## Mo, thin film exposing the (001) face, thickness of about 8 Å, with substitution of the outermost Mo by Nb
GGA-PBEsol results
mean distance to the closest neighbouring atom: 2.692 angstrom
out-of-plane distance between the outermost atoms: 6.196 angstrom
distance from a substituted site to the nearest host atom in the film: 2.686 angstrom

## LuF3 (space group P-3m1, trigonal), (10-10) face, 9.9 Å slab
GGA-PBEsol results
mean distance to the closest neighbouring atom: 2.162 angstrom
height difference between the highest and lowest nuclei in the film: 8.804 angstrom
shortest nearest-neighbor distance: 2.102 angstrom

## PtPdSe2S2 (space group Pc, monoclinic), freestanding sheet, 2 monolayers
rev-vdW-DF2 results
mean distance to the closest neighbouring atom: 2.306 angstrom
out-of-plane distance between the outermost atoms: 13.34 angstrom

## TaMoN (space group P4/nmm, tetragonal), (100) face, 6.2 Å slab
GGA-PBE results
mean distance to the closest neighbouring atom: 2.101 angstrom
height difference between the highest and lowest nuclei in the film: 4.653 angstrom
shortest nearest-neighbor distance: 2.009 angstrom

## Zr3Ti2VC6 (space group C2/m), (010) surface, 4.8 Å film
GGA-PBE results
mean distance to the closest neighbouring atom: 2.152 angstrom
height difference between the highest and lowest nuclei in the film: 3.126 angstrom
shortest nearest-neighbor distance: 2.113 angstrom

## SnGeN2 (space group Ima2, orthorhombic), (010) face, 3.9 Å slab
GGA-PBE results
mean distance to the closest neighbouring atom: 1.893 angstrom
height difference between the highest and lowest nuclei in the film: 2.252 angstrom
shortest nearest-neighbor distance: 1.758 angstrom

## SnPtSe4 (space group C2/m, monoclinic), freestanding sheet, 1 ML
PBE+D3(BJ) results
mean distance to the closest neighbouring atom: 2.559 angstrom
out-of-plane distance between the outermost atoms: 3.038 angstrom
a-axis length: 3.770 angstrom
lattice parameter b: 6.514 angstrom

## Ta2Nb2CN3 (space group P3m1, trigonal), (11-20) face, 7.5 Å slab
GGA-PBE results
mean distance to the closest neighbouring atom: 2.138 angstrom
height difference between the highest and lowest nuclei in the film: 5.824 angstrom
shortest nearest-neighbor distance: 2.023 angstrom

## CeAl3, (111) film, about 10 Å thick, with Mg for the outermost Ce
GGA-PBEsol results
mean distance to the closest neighbouring atom: 2.873 angstrom
out-of-plane distance between the outermost atoms: 7.268 angstrom
distance from a substituted site to the nearest host atom in the film: 2.956 angstrom

## OsSbSe (space group P2_1/c, monoclinic), (001) face, 8.9 Å slab
GGA-PBEsol results
mean distance to the closest neighbouring atom: 2.456 angstrom
height difference between the highest and lowest nuclei in the film: 7.049 angstrom
shortest nearest-neighbor distance: 2.374 angstrom

## In3AsSb2 (space group I-4m2, tetragonal), (100) face, 6.8 Å slab
r²SCAN results
mean distance to the closest neighbouring atom: 2.745 angstrom
height difference between the highest and lowest nuclei in the film: 5.196 angstrom
shortest nearest-neighbor distance: 2.644 angstrom

## HfNCl (space group Pmmn, orthorhombic), freestanding sheet, 2 monolayers
PBE+D3(BJ) results
mean distance to the closest neighbouring atom: 2.286 angstrom
out-of-plane distance between the outermost atoms: 13.64 angstrom
mean interlayer spacing ⟨d⟩: 8.043 angstrom